{"formula": "NbSi3C4", "sg": "P3m1", "xc": "r2SCAN+SOC", "remark": "doubtful: it includes the strain energy of another functional's geometry", "ΔE_f [eV per atom]": -0.1}
{"formula": "Hf6TaNbAl4", "sg": "C2/m", "xc": "DFT-HSE06", "V/N [A^3/atom]": 19}
{"formula": "Cd4ZnSeTe4", "sg": "I-4m2", "case": "-2.25% biaxial strain in the (001) plane, other dimensions held", "xc": "PET-MAD-S 1.6 (machine-learned potential)", "remark": "without LO-TO splitting", "top zone-centre optical mode [cm⁻¹]": 196}
{"formula": "AgInS2O8", "sg": "C2/m, no. 12", "xc": "mBEEF", "ΔE_f [eV per atom]": -1.6}
{"formula": "GeSn2", "sg": "P3m1, no. 156", "xc": "DFT-PBEsol", "V/N [A^3/atom]": 31}
{"formula": "NbRu3", "sg": "Pm-3m", "case": "on the lattice of NbNi3", "expt.": "unstrained NbRu3 (phase not stated): band gap 0 eV (a metal, no gap)", "xc": "DFT (LDA)", "computed VBM–CBM gap [eV]": 0.0}
{"formula": "Ra4SrO5", "sg": "I4/m, no. 87", "xc": "AM05", "computed VBM–CBM gap [eV]": 2.0}
{"formula": "ScCo2Al", "sg": "Fm-3m, no. 225", "case": "on the lattice of ScCo2Sn", "xc": "r2SCAN+SOC", "net magnetization [μB/atom]": 0.0}
{"formula": "La3AlS6", "sg": "P3m1, no. 156", "xc": "DFT-HSE06", "average electron effective mass [m0]": 1.19}
{"formula": "SrAl2Te4", "sg": "P4/nbm, no. 125", "case": "-1% biaxial strain in the (110) plane", "xc": "DFT-r2SCAN", "out-of-plane strain ε_⊥ for the (110) orientation [%]": 0.600}
{"formula": "Y3Sc3RhSi2", "sg": "P-62m", "xc": "DFT-PBEsol", "lowest q = 0 optical phonon frequency ν_opt (minus sign if imaginary) [cm⁻¹]": 69.84}
{"formula": "TlMnF6", "sg": "R-3, no. 148", "case": "on the lattice of TlCoF6", "xc": "DFT-r2SCAN", "remark": "doubtful: the run may have ended in a false, metastable or unconverged electronic or spin state", "average nearest-neighbour interatomic distance [angstrom]": 1.880, "mean distance d_avg of the 6 nearest atoms from the Mn site [angstrom]": 1.805}